DFT results

The reaction [C2F3O2]* + Mo(CO)6 → [C2F3O2]Mo(CO)5* + CO at a full inhibitor layer of CF3COOH (bound by CF3COOH + NH2* → C2O2F3* + NH3; 3.4 per nm²) on amorphous Si3N4 with surface densities of 4.3 NH2 and 4.3 NH per nm² (10 Pa gas pressure, 1.16 nm² cell) was studied in transition-state theory on optB88-vdW//r2SCAN+rVV10 (remark: not checked against measurements; its edge-sharing tetrahedra may be unusually reactive; one patch of a glass that a learned potential made; the slab has a lower form; with estimated vibrations), where its Arrhenius activation energy referenced to the adsorbed state at 250 °C equals 1.39 eV, its base-10 logarithm of the unimolecular rate constant from the adsorbed state in s⁻¹ at 250 °C equals -0.8, its log10 of the backward rate constant (s⁻¹) at 250 °C equals 10.6 and its decadic logarithm of the reaction probability per incident molecule at 250 °C equals -10.7. Within transition-state theory on ωB97M-V//r2SCAN+rVV10, the reaction OH* + Hacac → acac* + H2O (Hacac = acetylacetone (enol)) on model SiOCH: methylated a-SiO2, 2.8 Si-CH3 nm⁻², 1.4 OH nm⁻² (10 Pa gas pressure, 1.45 nm² cell) (remark: r2SCAN+rVV10 missed its lab check on sticking probabilities; a higher saddle may lie on the way; a lower path may exist; one patch of a glass that a learned potential made; the slab may have a lower form) is found to have an Arrhenius activation energy referenced to the adsorbed state at 250 °C of 1.28 eV, a base-10 logarithm of the unimolecular rate constant from the adsorbed state in s⁻¹ at 250 °C of -0.2, a log10 of the backward rate constant (s⁻¹) at 250 °C of 7.9 and a decadic logarithm of the reaction probability per incident molecule at 250 °C of -10.5.